## (010)-oriented La₅BaSb₆ surface (C2/m, no. 12), 13.9 Å thick
r²SCAN results
density of states within about 0.2 eV of the Fermi level: 0.349 states/eV per atom

## Pd2Te3 (R-3c)
GGA-PBEsol results
density of states within about 0.2 eV of the Fermi level: 0.478 states/eV per atom

## (100)-oriented Rh₃Ir surface (I4/mmm, no. 139), 5.7 Å thick
MS-B86bl results
density of states within about 0.2 eV of the Fermi level: 1.400 states/eV per atom

## (110)-oriented Bi₂In₃Ba surface (C2/m, no. 12), 10.6 Å thick
HSE results
density of states within about 0.2 eV of the Fermi level: 0.326 states/eV per atom

## (11-20)-oriented PdVS₂ surface (P-6m2, no. 187), 4.6 Å thick
GGA-PBEsol results
density of states within about 0.2 eV of the Fermi level: 0.764 states/eV per atom

## vanadium monoxide (VO) (P4/nmm, no. 129), (001) face, 17.9 Å thick
LDA+SOC results
density of states within about 0.2 eV of the Fermi level: 0.797 states/eV per atom

## (001)-oriented Pd₄SrSi₂ surface (P4₂/mnm, no. 136), 9.4 Å thick
r2SCAN+SOC results
remark: doubtful
density of states within about 0.2 eV of the Fermi level: 0.596 states/eV per atom

## IrRhCoNi (R3m)
HSE results
density of states within about 0.2 eV of the Fermi level: 0.480 states/eV per atom
spin polarisation near the Fermi level: -17.98 %
largest spin moment on one atom: 2.269 μB